At the DD-RSH-CAM level, Ag on Y's site in YAl3N4 (Cm) (an ordered alloy) shows a distance from the Ag atom to its nearest neighbour, N (charge -2) of 2.24 Å and a displacement of the Ag atom from the lattice site (charge -2) of 0.14 Å.

At the HSE level, a Ge atom occupying an Al lattice site adjacent to a Ge atom occupying an Al lattice site in 2H-aluminum nitride (charge -1, spin 1/2, about Cs symmetry, nucleus: Al with 4 N at 1.85 to 1.89 Å, 5.0 Å from the atom with the most spin) (remark: this charge is never the stable one; the isotropic part lacks core polarization) shows a principal ²⁷Al hyperfine value (smallest in size) of 12.6 MHz, a principal ²⁷Al hyperfine value (middle in size) of 12.8 MHz and a principal ²⁷Al hyperfine value (largest in size) of 14.9 MHz.